Computed values

Compound; Case; Method; Remark; Result
the reaction Ru(C6H6)(chd)* → Ru(chd)* + C6H6* on Ru(0001) precovered with 7.5 H per nm²; 1.59 nm² cell, chd: 1,3-cyclohexadiene; optB88-vdW//rev-vdW-DF2; "the same calculation in rev-vdW-DF2 missed its lab check on clean surfaces' barriers; the path may rise further; only an estimate, as no saddle converged"; forward activation barrier from the adsorbed reactant 0.93 eV
the reaction TiCl3* → TiCl2* + Cl* on Si/Ti-terminated C54-TiSi2(131) (axes a < b < c); -; r²SCAN+rVV10//rev-vdW-DF2; the same calculation in rev-vdW-DF2 missed its lab check; forward activation barrier from the adsorbed reactant 0.82 eV
the reaction AlF2* → AlF* + F* on Rh(211); -; RPBE//rev-vdW-DF2; -; forward activation barrier from the adsorbed reactant 0.71 eV
CH2NH2* → CH2* + NH2* on Si-terminated NbSi2(10-12); -; r²SCAN+rVV10//rev-vdW-DF2; the same calculation in rev-vdW-DF2 missed its lab check; forward activation barrier from the adsorbed reactant 1.32 eV
surface reaction COOH* → CO2* + H* on the Si-terminated IrSi(011) surface (axes b < a < c); -; rev-vdW-DF2; this method missed its lab check; forward activation barrier from the adsorbed reactant 0.65 eV
*AlHF2 → *AlHF + *F over Mo(110); -; r²SCAN+rVV10//rev-vdW-DF2; "the same calculation in rev-vdW-DF2 missed its lab check; a bond is so stretched that an adsorbate may be little more than its pieces"; forward activation barrier from the adsorbed reactant 0.58 eV
elementary step CN* -> C* + N* on the Ir(211) surface; -; rev-vdW-DF2; this method missed its lab check; forward activation barrier from the adsorbed reactant 1.18 eV
the reaction COH* → CO* + H* on W(110); -; rev-vdW-DF2; this method missed its lab check; forward activation barrier from the adsorbed reactant 0.99 eV
O2_ads → 2 O_ads on MoSi2(112) (tetragonal, Si-terminated, O precoverage 7.3 nm⁻²); 1.24 nm² cell; RPBE//rev-vdW-DF2; "the surface itself rearranges; the layer rearranges into a lower form than its reference; an adsorbed state may be short-lived; it may split as it lands; the layer has a lower arrangement that the search missed; counts from the reactant's rearranged layer; the top may be too high, as its layer is in a higher form than the reactant's; may include a further rebuilding of the surface"; forward activation barrier from the adsorbed reactant 0.68 eV
CH3CH* → CH3* + CH* on Si-terminated NiSi2(111); -; RPBE//rev-vdW-DF2; -; forward activation barrier from the adsorbed reactant 2.03 eV
*SiH2Cl2 → *SiH2Cl + *Cl over Cu(111); -; optB88-vdW//rev-vdW-DF2; the same calculation in rev-vdW-DF2 missed its lab check; "forward activation barrier from the adsorbed reactant 0.43 eV; transition-state energy relative to the gas-phase reactant 0.07 eV"
reaction Ti(HN(CH3)2)(N(CH3)2)N* → Ti(N(CH3)2)N* + HN(CH3)2* on N/Ti-terminated TiN(100); -; r²SCAN+rVV10//rev-vdW-DF2; the same calculation in rev-vdW-DF2 missed its lab check; forward activation barrier from the adsorbed reactant 1.08 eV
the reaction Ir(acac)(CO)2* → Ir(CH3C(O)CHC(CH2)O)(CO)2* + H* on Al/Ir-terminated IrAl(110); acac: acetylacetonate; RPBE//rev-vdW-DF2; -; "forward activation barrier from the adsorbed reactant 1.39 eV; transition-state energy relative to the gas-phase reactant 0.47 eV"
elementary step HCO* → CO* + H* at the Co/Si-terminated (110) surface of CoSi2; -; r²SCAN+rVV10//rev-vdW-DF2; "the same calculation in rev-vdW-DF2 missed its lab check; the saddle is mainly another motion than the bond's breaking"; forward activation barrier from the adsorbed reactant 0.77 eV
the reaction CH3CH2CH3* → CH3CH2CH2* + H* on N-terminated ε-TaN(10-11); -; rev-vdW-DF2; this method missed its lab check; "forward activation barrier from the adsorbed reactant 0.42 eV; transition-state energy relative to the gas-phase reactant -0.27 eV"
elementary step SiFN(CH3)2* → SiN(CH3)2* + F* at the Ni/Si-terminated (111) surface of NiSi; -; r²SCAN+rVV10//rev-vdW-DF2; "the same calculation in rev-vdW-DF2 missed its lab check; the surface itself rearranges"; forward activation barrier from the adsorbed reactant 1.06 eV